- 1T-TiSe₂: PBEsol net moment 0.00 μB/atom
- Sc₂Ca₃Ge₃O₁₂ garnet: r2SCAN net moment 0.00 μB/atom